Computed values

At the SCAN level, Cr₅Si (Cmmm) shows a calculated band gap Eg of 0.0 eV. At the HSEsol level, half-Heusler YNiBi (F4̄3m) ((001) in-plane biaxial strain of +2%) shows a calculated minimum direct band gap of 0.786 eV.